{"compound": "copper mercury lead sulfide Cu₂HgPbS₄", "space_group": "I-42m", "system": "+2% biaxial strain in the (001) plane", "method": "r2SCAN+rVV10", "density of states within about 0.2 eV of the Fermi level [states/eV per atom]": 0.227, "energy relative to the unstrained cell [meV/atom]": 2.915, "mean in-plane stress, positive in tension [GPa]": 1.075}
{"compound": "PbZnPAs", "space_group": "R3m", "method": "LDA", "density of states within about 0.2 eV of the Fermi level [states/eV per atom]": 0.079}
{"compound": "barium yttrium silicide BaY₂Si₆", "space_group": "R-3m", "method": "r2SCAN", "remark": "doubtful", "density of states within about 0.2 eV of the Fermi level [states/eV per atom]": 0.499}
{"compound": "hafnium selenide Hf₅Se", "space_group": "C2/m", "system": "on the lattice of Hf5Te", "method": "LDA", "density of states within about 0.2 eV of the Fermi level [states/eV per atom]": 1.085}
{"compound": "HfMnAu4", "space_group": "C2/m", "method": "r2SCAN", "density of states within about 0.2 eV of the Fermi level [states/eV per atom]": 0.318, "spin polarisation near the Fermi level [%]": 21.09, "largest spin moment on one atom [μB]": 4.363}
{"compound": "NbMoSe3Te", "space_group": "P3m1", "system": "-2% biaxial strain in the (0001) plane", "method": "rVV10", "density of states within about 0.2 eV of the Fermi level [states/eV per atom]": 0.589, "energy relative to the unstrained cell [meV/atom]": 9.889, "mean in-plane stress, positive in tension [GPa]": -3.476}
{"compound": "intermetallic Cd₂AgSn", "space_group": "F-43m", "method": "LDA", "density of states within about 0.2 eV of the Fermi level [states/eV per atom]": 0.490, "mean Fermi velocity [10⁵ m/s]": 10.49}
{"compound": "vanadium palladium silicide V₂PdSi₂", "space_group": "Immm", "system": "on the lattice of Ti2PdSi2", "method": "HSE06", "density of states within about 0.2 eV of the Fermi level [states/eV per atom]": 0.269}
{"compound": "CuPdAsO", "space_group": "P4/nmm", "method": "PBEsol", "density of states within about 0.2 eV of the Fermi level [states/eV per atom]": 0.518}
{"compound": "barium rhodium aluminum silicide BaRhAl₄Si₂", "space_group": "P4/mmm", "method": "PBEsol", "density of states within about 0.2 eV of the Fermi level [states/eV per atom]": 0.244, "shear modulus (Hill average) [GPa]": 56.37, "Young's modulus (Hill average) [GPa]": 140.6, "elastic constant C11 [GPa]": 161.9, "elastic constant C12 [GPa]": 58.71, "elastic constant C13 [GPa]": 58.34}
{"compound": "intermetallic Y₃Li₂Ag", "space_group": "P4/mmm", "method": "HSE06", "density of states within about 0.2 eV of the Fermi level [states/eV per atom]": 0.646}
{"compound": "MoTi₃CN₃", "space_group": "R3m", "method": "r2SCAN", "density of states within about 0.2 eV of the Fermi level [states/eV per atom]": 0.403}
{"compound": "VRu", "space_group": "P4/mmm", "method": "LDA", "density of states within about 0.2 eV of the Fermi level [states/eV per atom]": 1.542, "mean Fermi velocity [10⁵ m/s]": 3.174}
{"compound": "intermetallic MgAu₂Zn", "space_group": "P4/mmm", "method": "PBEsol", "density of states within about 0.2 eV of the Fermi level [states/eV per atom]": 0.250, "shear modulus (Hill average) [GPa]": 29.30, "Young's modulus (Hill average) [GPa]": 80.99, "Drude plasma energy (mean over directions) [eV]": 8.702, "Drude plasma energy (in the basal plane) [eV]": 8.592, "Drude plasma energy (along c) [eV]": 8.919}
{"compound": "intermetallic TiIrCoAl", "space_group": "F-43m", "system": "at 12 GPa", "method": "MS-PBEl", "density of states within about 0.2 eV of the Fermi level [states/eV per atom]": 0.260, "mean Fermi velocity [10⁵ m/s]": 4.644, "spin polarisation near the Fermi level [%]": 100, "largest spin moment on one atom [μB]": 1.181}
{"compound": "NbP₂ (niobium diphosphide)", "space_group": "P6/mmm", "method": "PBEsol", "density of states within about 0.2 eV of the Fermi level [states/eV per atom]": 0.649, "mean Fermi velocity [10⁵ m/s]": 6.589}
{"compound": "TiNbS₃Te", "space_group": "P3m1", "method": "optB88-vdW", "density of states within about 0.2 eV of the Fermi level [states/eV per atom]": 0.743}
{"compound": "intermetallic W₂CoCu", "space_group": "Pmm2", "method": "BEEF-vdW", "density of states within about 0.2 eV of the Fermi level [states/eV per atom]": 0.831, "mean Fermi velocity [10⁵ m/s]": 3.225}
{"compound": "intermetallic Pt₃Rh", "space_group": "Cmmm", "method": "AM05", "density of states within about 0.2 eV of the Fermi level [states/eV per atom]": 1.809, "mean Fermi velocity [10⁵ m/s]": 3.406}
{"compound": "tantalum vanadium nitride TaVN", "space_group": "P-3m1", "method": "OFR2", "density of states within about 0.2 eV of the Fermi level [states/eV per atom]": 0.601}
{"compound": "tantalum niobium titanium carbide Ta₄NbTiC₃", "space_group": "P3m1", "method": "r2SCAN", "remark": "doubtful: the k-mesh, or the interpolation on it, may be too coarse", "density of states within about 0.2 eV of the Fermi level [states/eV per atom]": 0.413}
{"compound": "hafnium titanium silicide HfTiSi", "space_group": "P4/nmm", "system": "+2.4% uniaxial strain along [110], other dimensions held", "method": "r2SCAN+SOC", "density of states within about 0.2 eV of the Fermi level [states/eV per atom]": 0.783, "energy relative to the unstrained cell [meV/atom]": 7.279, "uniaxial stress, positive in tension [GPa]": 5.677}
{"compound": "intermetallic SrAgSn₃", "space_group": "I4mm", "method": "PBEsol", "density of states within about 0.2 eV of the Fermi level [states/eV per atom]": 0.295, "elastic constant C11 [GPa]": 49.79, "elastic constant C12 [GPa]": 62.75, "elastic constant C13 [GPa]": 43.41, "elastic constant C33 [GPa]": 76.28, "elastic constant C44 [GPa]": 15.74}
{"compound": "intermetallic BaSr₃Pd", "space_group": "Pm-3m", "method": "LDA", "remark": "doubtful: the cell isn't fully relaxed", "density of states within about 0.2 eV of the Fermi level [states/eV per atom]": 0.795}